TaTi [Cmmm], (010) face, thickness t = 9.3 Å | vdW-DF-cx | density of states within about 0.2 eV of the Fermi level: 1.918 states/eV per atom
NZr [P6₃/mmc] | GGA-PBE | density of states within about 0.2 eV of the Fermi level: 0.334 states/eV per atom | mean Fermi velocity: 5.810 10⁵ m/s
Ni₂RuSi₆ [Immm] | RPBE | density of states within about 0.2 eV of the Fermi level: 0.235 states/eV per atom
S₄TaW [Pmma], freestanding sheet, 1L | optB88-vdW | density of states within about 0.2 eV of the Fermi level: 0.409 states/eV per atom
MoW [Pmmm], (001) face, thickness t = 6.7 Å | PW91 | density of states within about 0.2 eV of the Fermi level: 0.875 states/eV per atom
AuIn₂Ni₃ [I4mm], (100) face, thickness t = 5.8 Å | GGA-PBEsol | density of states within about 0.2 eV of the Fermi level: 0.889 states/eV per atom
L10 AgAu, (101) face, thickness t = 9.6 Å | RPBE | density of states within about 0.2 eV of the Fermi level: 0.302 states/eV per atom
TiSi2, (100) film, about 7 Å thick, with Ta for the outermost Ti | WC | density of states within about 0.2 eV of the Fermi level: 0.625 states/eV per atom
AuCuBi [P4/nmm] | GGA-PBE | density of states within about 0.2 eV of the Fermi level: 0.374 states/eV per atom
MoSi₄W [C2/m] | GGA-PBEsol | density of states within about 0.2 eV of the Fermi level: 0.085 states/eV per atom
FeZr₂ [I4/mcm], (101) face, thickness t = 8.3 Å | r²SCAN | density of states within about 0.2 eV of the Fermi level: 1.127 states/eV per atom
FeSe [P4/nmm], freestanding sheet, 1L | LDA (remark: doubtful) | density of states within about 0.2 eV of the Fermi level: 0.731 states/eV per atom
L12 Ni₃Pt [Pm3̄m], (111) face, thickness t = 8.4 Å | GGA-PBE | density of states within about 0.2 eV of the Fermi level: 1.701 states/eV per atom | spin polarisation near the Fermi level: -74.98 % | largest spin moment on one atom: 0.763 μB
CoNiSi₄ [C2/m], (100) face, thickness t = 12.3 Å | GGA-PBE | density of states within about 0.2 eV of the Fermi level: 0.262 states/eV per atom
CSi₃ [R3m], (112̄0) face, thickness t = 6.6 Å | WC | density of states within about 0.2 eV of the Fermi level: 0.329 states/eV per atom
Pt2Mo-type Ni₂V [Immm] | GGA-PBE | density of states within about 0.2 eV of the Fermi level: 0.850 states/eV per atom | mean Fermi velocity: 3.508 10⁵ m/s